DFT results

## Al2In3P5 (100) surface in C2, film 9.0 angstroms in thickness
MS0 results
EA: 4.4 eV

## TiHf2S5Se in Cm, sheet, 2L
r²SCAN+D3(BJ) results
EA: 5.6 eV

## HgCd4S4Te (100) surface in Imm2, film 4.2 angstroms in thickness
r²SCAN+rVV10 results
EA: 4.0 eV

## pyrite-type SiN2 (001) surface, film 8.9 angstroms in thickness
HSEsol results
EA: 1.9 eV

## Cd5S3SeTe in Imm2, (100) surface, 8.5 Å film
PBEsol results
EA: 4.3 eV

## Cd4S3Te (010) surface in Cm, film 4.2 angstroms in thickness
BLYP results
EA: 3.1 eV

## Pt2Sn2SSe7 in Cm, sheet, 2L
r²SCAN+rVV10 results
remark: doubtful
EA: 4.8 eV

## PbCs2BrI3 (001) surface in Immm, film 9.5 angstroms in thickness
r2SCAN results
EA: 3.0 eV

## Ag2SrSeTe (11-20) surface in P3m1, film 6.8 angstroms in thickness
r2SCAN results
EA: 3.0 eV

## In3Bi2SbTe9 in Cm, sheet, 2L
rVV10 results
EA: 5.2 eV

## HgBiAs in R3m, (11-20) surface, 8.0 Å film
HSE12s+SOC results
remark: doubtful: this k-mesh is coarse for a metal
EA: 3.9 eV

## Al2SrTe4 (100) surface in I422, film 4.1 angstroms in thickness
PBEsol results
EA: 3.3 eV

## InZnAgSe3 (010) surface in Cm, film 6.2 angstroms in thickness
HSE06 results
EA: 4.0 eV

## PdNa2H4 (101) surface in I4/mmm, film 12.3 angstroms in thickness
LAK results
EA: 2.3 eV

## BaKSb (11-20) surface in P63/mmc, film 8.9 angstroms in thickness
PBEsol results
EA: 2.6 eV

## Si (311) surface, H-terminated 13.1 Å slab
PBEsol results
EA: 3.9 eV

## LaFI2, sheet
optB88-vdW results
EA: 3.9 eV

## ZrHf2S3Se3 in P31m, sheet, 1L
r²SCAN+D3(BJ) results
remark: doubtful
EA: 5.1 eV

## In4Te3S, sheet
HSE06 results
remark: doubtful
EA: 4.2 eV

## Mg2SeTe in I-42d, (110) surface, 8.8 Å film
HSE06 results
EA: 3.1 eV

## ZnCN2 (110) surface in I-42d, film 15.5 angstroms in thickness
HISS results
EA: 2.3 eV

## CaYO4 in Cm, (010) surface, 7.5 Å film
SOGGA results
EA: 4.9 eV

## SrTiF6 in R-3m, (11-20) surface, 14.3 Å film
HISS results
EA: 4.1 eV

## MoTe2, sheet
HSE06 results
EA: 3.8 eV

## BiCaS2Br (110) surface in C2/m, film 7.7 angstroms in thickness
vdW-DF3-opt2 results
EA: 4.1 eV

## In2ZnAg2S5 (010) surface in Cm, film 7.9 angstroms in thickness
optPBE-vdW results
EA: 4.7 eV

## Rb2TeO2F4 (110) surface in C2/m, film 20.7 angstroms in thickness
HSE06 results
EA: 1.7 eV

## CoCaF4 (001) surface in I41/a, film 5.5 angstroms in thickness
HSE06 results
EA: 2.1 eV

## Bi2SnMg (110) surface in I-42d, film 9.5 angstroms in thickness
PBEsol results
EA: 4.2 eV

## Mg3BN3 in P63/m, (0001) surface, 6.7 Å film
HSE06 results
EA: 2.5 eV

## Zr2HfSiC4 (11-20) surface in P3m1, film 3.4 angstroms in thickness
r2SCAN results
EA: 2.6 eV

## CdTlFBr2 in P21/m, sheet, 2L
HSE06 results
EA: 2.9 eV